Calculated properties

At the r2SCAN meta-GGA level, an O vacancy in amorphous In-Ga-Zn oxide (In:Ga:Zn = 1:1:4) (156-atom sample no. 4) (remark: a learned potential made the glass; not checked against measurements) shows an activation energy for long-range migration out of the deepest trap site, charge +2 of 1.47 eV.
At the r2SCAN meta-GGA level, O-site vacancy in amorphous quaternary In–Ga–Zn–O, In:Ga:Zn = 1:3:2 (168-atom sample no. 3) (remark: a learned potential made the glass; not checked against measurements) shows an activation energy for long-range migration out of the deepest trap site, charge +2 of 1.32 eV.
According to HISS, interstitial H in a non-crystalline In-Ga-Zn mixed oxide (In:Ga:Zn = 2:1:2 by moles of metal) (161-atom sample no. 7) (remark: a learned potential made the glass; the activation energy is too high, to judge by measurements) has an activation energy for long-range migration out of the deepest trap site, charge +1 of 1.64 eV.
At the HSE06 (relaxed in HSE06) level, interstitial H in amorphous In-Ga-Zn oxide (In:Ga:Zn = 1:3:6) (154-atom sample no. 5) (remark: a learned potential made the glass; the activation energy is too high, to judge by measurements) shows an activation energy for long-range migration out of the deepest trap site, charge +1 of 1.30 eV.
At the HSE06 (relaxed in HSE06) level, interstitial H in a non-crystalline In-Ga-Zn mixed oxide (In:Ga:Zn = 1:1:2 by moles of metal) (162-atom sample no. 4) (remark: a learned potential made the glass; the activation energy is too high, to judge by measurements) shows an activation energy for long-range migration out of the deepest trap site, charge +1 of 1.57 eV.
At the HSE06 hybrid DFT level, V_O defect in amorphous In-Zn oxide, In/Zn = 1/2 (156-atom sample no. 1) (remark: a learned potential made the glass; not checked against measurements) shows an activation energy for long-range migration out of the deepest trap site, charge +2 of 1.29 eV.
At the HSE06 (relaxed in HSE06) level, a-Ga-Zn-O (Ga:Zn = 5:1) containing an H_i defect (174-atom sample no. 7) (remark: a learned potential made the glass; the activation energy is too high, to judge by measurements) shows an activation energy for long-range migration out of the deepest trap site, charge +1 of 1.21 eV.
According to HSE06 hybrid DFT, O-site vacancy in amorphous quaternary In–Ga–Zn–O, In:Ga:Zn = 1:2:1 (171-atom sample no. 8) (remark: a learned potential made the glass; not checked against measurements; the highest saddle's energy is only estimated; corrected for the glass's own relaxation) has an activation energy for long-range migration out of the deepest trap site, charge +2 of 1.34 eV.
At the HSE06 hybrid DFT level, interstitial H in a non-crystalline In-Ga-Zn mixed oxide (In:Ga:Zn = 1:4:1 by moles of metal) (174-atom sample no. 4) (remark: a learned potential made the glass; the activation energy is too high, to judge by measurements) shows an activation energy for long-range migration out of the deepest trap site, charge +1 of 1.60 eV.
According to DD-PBE0, O-site vacancy in amorphous quaternary In–Ga–Zn–O, In:Ga:Zn = 10:1:1 (177-atom sample no. 7) (remark: a learned potential made the glass; not checked against measurements; the highest saddle's energy is only estimated; corrected for the glass's own relaxation) has an activation energy for long-range migration out of the deepest trap site, charge +2 of 1.17 eV.
According to HSE06 (relaxed in HSE06), V_O defect in amorphous In-Ga oxide, In/Ga = 1/1 (180-atom sample no. 8) (remark: a learned potential made the glass; not checked against measurements) has an activation energy for long-range migration out of the deepest trap site, charge +2 of 1.72 eV.
At the HSE06 (relaxed in HSE06) level, a-In-Ga-O (In:Ga = 2:1) containing an H_i defect (180-atom sample no. 3) (remark: a learned potential made the glass; the activation energy is too high, to judge by measurements) shows an activation energy for long-range migration out of the deepest trap site, charge +1 of 1.52 eV.